First-principles data

| Formula | Symmetry | Case | Theory | Remark | Result |
|---|---|---|---|---|---|
| half-Heusler AsHfRh | - | neutral Rh self-interstitial, 24 atoms per supercell | r2SCAN meta-GGA | - | total spin magnetic moment of the cell 1.074 Bohr magnetons; largest atomic spin magnetic moment 0.535 Bohr magnetons |
| CdSTe<sub>2</sub>Zn<sub>2</sub> | No. 44 | - | Stillinger-Weber (force field) | - | Hill-averaged shear modulus G<sub>H</sub> 25.33 GPa; Young's modulus (Voigt–Reuss–Hill average) 66.61 GPa; Voigt-Reuss-Hill Poisson ratio ν<sub>VRH</sub> 0.315; polycrystalline longitudinal sound velocity 4.156 km s⁻¹; polycrystalline transverse sound velocity 2.160 km s⁻¹; Debye temperature from elastic constants 239.8 K |
| In4GaAs4Sb | Cm | neutral As vacancy (site 1 of 4), 30-atom cell, from the pure elements | r2SCAN meta-GGA | doubtful | energy of formation 2.77 eV |
| Zr3Ta2AlC2 | P3m1 | neutral Ta vacancy (site 1 of 2), 32-atom cell, from the pure elements | DFT (PBEsol) | - | energy of formation 3.68 eV |
| Ge<sub>3</sub>Sb<sub>2</sub>Se<sub>3</sub>Te<sub>3</sub> | No. 1 | neutral interstitial O, 33 atoms per supercell | HSE06 hybrid DFT | - | density of states N(E) averaged over approximately E<sub>F</sub> ± 0.4 eV 0.207 states/eV per atom |
| Ni<sub>3</sub>Pt<sub>2</sub>U | No. 44 | - | HSE06 hybrid DFT | - | density of states N(E) averaged over approximately E<sub>F</sub> ± 0.4 eV 0.669 states/eV per atom |
| PdV | No. 62 | - | DFT (PBEsol) | - | cell volume per atom 13.7 Å3/atom |
| GaAl4PSb4 | Imm2 | (100) surface, 6.4 Å film | PET-MAD-S 1.6 (machine-learned potential) | - | surface energy γ 0.66 J/m² |
| Ge<sub>2</sub>Te<sub>16</sub>Ti<sub>9</sub> | No. 160 | far configuration | MACE-MPA-0 (machine-learned potential) | doubtful: it includes the strain energy of another functional's geometry | energy change ΔE on forming the pair from isolated defects -0.134 eV |
| GaHf<sub>5</sub>Zn<sub>2</sub> | No. 139 | - | r2SCAN meta-GGA | - | mass density 12.06 g cm⁻³; ⟨d<sub>NN</sub>⟩ 2.918 angstrom; avg. distance from Ga to its 12 NNs 3.038 angstrom |
| NaPPdS<sub>4</sub> | No. 69 | neutral Pd self-interstitial, 28-atom host supercell, chemical potentials taken from the elemental phases | DFT (PBEsol) | - | energy of formation 0.99 eV |
| Cu<sub>2</sub>MgRh | No. 123 | neutral Mg vacancy, 32 atoms per supercell | optPBE-vdW | - | density of states N(E) averaged over approximately E<sub>F</sub> ± 0.4 eV 0.581 states/eV per atom |